Task: estimate the GGA-PBEsol result for a bismuth substitutional on silicon (BiSi) (site 2 of 2) in silicon dioxide (I$\bar{4}$m2, No. 119) (20% Bi doping).
Answer: cell length c 12.82 angstrom, average distance from the dopant site to its 4 nearest neighbors 2.110 angstrom and relative change in volume per atom 10.64 %

Q: What does GFN1-xTB (tight binding) give for In$_3$Ga$_2$P$_5$ (I$\bar{4}$m2, No. 119)?
A: The single-crystal elastic constant C44 is 39.64 GPa.

Q: What does GGA-PBE give for a neutral missing silicon atom (VSi) (site 3 of 8) in GeSi$_{15}$ (Amm2, No. 38) (32-atom cell, Si-rich growth conditions) (remark: doubtful: it includes the strain energy of another functional's geometry)?
A: The formation energy E$_f$ is 3.1 eV.

Q: What does GGA-PBE give for a neutral missing gallium atom (VGa) (next to 1 As and 3 P) in Ga$_3$PAs$_2$ (P3m1, No. 156) (+0.5% biaxial strain in the (0001) plane (cubic {111}), 24-atom supercell)?
A: The calculated largest energy gap near the Fermi level is 0.567 eV and the calculated occupied-unoccupied gap is 0.000 eV.

Q: What does GGA-PBEsol give for a neutral missing silicon atom (VSi) (site 3 of 4) in HfTiSi$_4$ (Amm2, No. 38) (supercell of 30 atoms)?
A: The avg. 1NN radial relaxation around the defect (+ outward, − inward) is -0.017 angstrom and the maximum atomic displacement in the host lattice is 0.086 angstrom.

Task: estimate the LAK result for a neutral aluminum-on-ruthenium antisite defect (AlRu) in Ru$_2$Al$_3$ (I4/mmm, No. 139) (25-atom cell, Al-rich growth conditions) (remark: doubtful: it includes the strain energy of another functional's geometry).
Answer: formation energy E$_f$ -0.1 eV

Q: What does GGA-PBEsol give for a neutral O monovacancy (3-fold site) in rhombohedral InGaAl2O6 (No. 146) (40-atom supercell)?
A: The avg. 1NN radial relaxation around the defect (+ outward, − inward) is -0.046 angstrom and the maximum atomic displacement in the host lattice is 0.431 angstrom.

Q: What does GGA-PBE give for a (10-10) film of ruthenium metal (~7 Å thick, outermost Ru replaced by Ni)?
A: The mean NN distance is 2.549 angstrom, the thickness d from the bottommost to the topmost atom is 4.945 angstrom and the d$_{NN}$ between a substituted site and the rest of the film is 2.524 angstrom.